Cd2Hg2S3Se (P3m1); Stillinger-Weber (force field); K_0: 60 GPa